Crystal; Space group; Case; Functional; Mean atomic volume [Å³/atom]
TiVN2; C2/m, no. 12; +1.5% [001] uniaxial strain; CHGNet 0.3.0 (machine-learned potential); 9.3
MgHg7S4Se4; P3m1, no. 156; -1.2% biaxial strain parallel to (11-20); DFT-PBEsol; 26.7